formula & space group & method & result \\
\hline
rhombohedral Li2Ca6Sc4O11 & R-3m & r2SCAN, from the optical spectrum & intraband plasma frequency 2.26 eV \\
tetragonal LiCuO & I4/mmm & hybrid DFT (HSE06) & HSE06 frequency of the strongest IR mode 579 cm-1; IR intensity of the strongest mode (HSE06) 500 km/mol per formula unit; total IR intensity per unit volume (HSE06) 31.23 km/mol per Å³; HSE06 IR intensity ratio I_max/ΣI 47 %; maximum phonon frequency ω_max at Γ (HSE06, no NAC) 627 cm-1 \\
MoOF3 & Cm & r2SCAN+U+rVV10 & maximum on-site magnetic moment 0.95 Bohr magnetons; magnetic polarization J 0.00 T; magnetic energy difference ΔE = E_other − EFM (lowest-energy other order) -26 meV per magnetic atom \\
orthorhombic La2BiSbO4Se2 & Amm2 & DFT (r2SCAN) & formation energy from the elements -2.25 eV atom⁻¹ \\
AcVO4 & P21/c & DFT (r2SCAN) & density 6.34 g/cm³; signed distance to the hull of all other phases (positive above) -266 meV/atom; cohesion energy 6.56 eV atom⁻¹ \\
BiPo5Te4 & R-3m & r2SCAN+rVV10 & density 8.47 g/cm³; cohesion energy 2.51 eV atom⁻¹; density of states at the Fermi level 0.537 per eV per atom \\
monoclinic NaCaLa(O2)F4 & Cm & DFT (PBEsol) & G 20 GPa; modulus of elasticity in tension 53 GPa \\
cubic Sc8N7 & Fm-3m & DFT (PBEsol) & formation energy from the elements -1.95 eV atom⁻¹ \\